crystal & symmetry & system & method & result \\
\hline
TiMnCoSn & F-43m & - & PBEsol+DMFT & largest local d moment surviving at long times in the paramagnet 0.325 μ_B; maximum short-time (τ = 0) d-shell moment 1.871 μ_B; quasiparticle mass enhancement 1/Z 1.449 \\
Ti$_{2}$FeAl$_{3}$ & P6$_{3}$/mmc & - & PBEsol+DMFT & largest local d moment surviving at long times in the paramagnet 0.532 μ_B; maximum short-time (τ = 0) d-shell moment 1.830 μ_B \\
PbSe$_{2}$ (lead diselenide) & I4/mcm & vanadium substitutional on Pb, V doping level: 25% & PBEsol+DMFT & largest local d moment surviving at long times in the paramagnet 2.965 μ_B; maximum short-time (τ = 0) d-shell moment 3.168 μ_B \\
SrLaRu$_{2}$Ge$_{2}$ & P4mm & neutral Ru on the La site (Ru$_{\mathrm{La}}$), periodic cell with 24 atoms & PBEsol+DMFT & largest local d moment surviving at long times in the paramagnet 0.780 μ_B; maximum short-time (τ = 0) d-shell moment 1.732 μ_B \\
Ba$_{2}$VO$_{4}$ & I4/mmm & - & PBEsol+DMFT & largest local d moment surviving at long times in the paramagnet 0.954 μ_B; maximum short-time (τ = 0) d-shell moment 1.562 μ_B \\
FeMnAl$_{2}$ & P4/mmm & neutral Al on the Mn site (Al$_{\mathrm{Mn}}$), periodic cell with 32 atoms & PBEsol+DMFT & largest local d moment surviving at long times in the paramagnet 3.059 μ_B; maximum short-time (τ = 0) d-shell moment 3.294 μ_B \\
Ti$_{6}$ZnBi & Pm-3 & - & PBEsol+DMFT & largest local d moment surviving at long times in the paramagnet 0.295 μ_B; maximum short-time (τ = 0) d-shell moment 1.711 μ_B \\
VCo3 & P63/mmc & (0001) surface, 12.0 Å film & PBEsol+DMFT & largest local d moment surviving at long times in the paramagnet 0.454 μ_B; maximum short-time (τ = 0) d-shell moment 1.919 μ_B; quasiparticle mass enhancement 1/Z 1.609 \\
CrFeCoGa & F-43m & - & PBEsol+DMFT & largest local d moment surviving at long times in the paramagnet 1.559 μ_B; maximum short-time (τ = 0) d-shell moment 2.441 μ_B; quasiparticle mass enhancement 1/Z 2.530 \\
RuCoCu2 & P4/mmm & - & PBEsol+DMFT & largest local d moment surviving at long times in the paramagnet 1.151 μ_B; maximum short-time (τ = 0) d-shell moment 1.659 μ_B \\
η-Ti$_{4}$Cu$_{2}$O & - & - & PBEsol+DMFT & largest local d moment surviving at long times in the paramagnet 0.422 μ_B; maximum short-time (τ = 0) d-shell moment 1.688 μ_B \\
VNiP & P-62m & O substitutional on P (O$_{\mathrm{P}}$) (3-fold site), substituted fraction x = 1/9 & PBEsol+DMFT & largest local d moment surviving at long times in the paramagnet 0.881 μ_B; maximum short-time (τ = 0) d-shell moment 2.124 μ_B \\